Calculations on tetragonal Al9Nb3Ti4 in P4/mmm with r2SCAN yield a rigidity modulus of 73 GPa and a Young's modulus (Y) of 185 GPa.

When GaP (F-43m) is measured, the shear modulus is 56.5 GPa and the Young's modulus is 140 GPa. Calculations on GaP with r2SCAN+rVV10 yield a rigidity modulus of 58 GPa and a Young's modulus (Y) of 143 GPa.

With r2SCAN, we obtain for Ba24Cr7TeO48 in Cm a rigidity modulus of 15 GPa and a Young's modulus (Y) of 41 GPa.

With r2SCAN, we obtain for tetragonal Ni4CaSb2 in I4/mcm a rigidity modulus of 35 GPa and a Young's modulus (Y) of 95 GPa.

With r2SCAN+rVV10, we obtain for triclinic WTe3O12 in P-1 a rigidity modulus of 116 GPa and a Young's modulus (Y) of 254 GPa.

Calculations on orthorhombic LaTe3 in Cmcm with r2SCAN+rVV10 yield a rigidity modulus of 24 GPa and a Young's modulus (Y) of 60 GPa.

Calculations on tetragonal Zn7Si9Sb16 in P-4 with r2SCAN yield a rigidity modulus of 24 GPa and a Young's modulus (Y) of 62 GPa.

With r2SCAN, we obtain for hexagonal Fe3MnZr2 in P6_3/mmc a rigidity modulus of 79 GPa and a Young's modulus (Y) of 196 GPa.